First-principles data

At the revPBE+D3 level, Ta4AlC3 (#194) shows a lattice constant a of 3.103 angstrom and a unit-cell edge length c of 23.930 angstrom. As measured, it has a = 3.087, c = 23.7 Å (β (413 MAX phase)).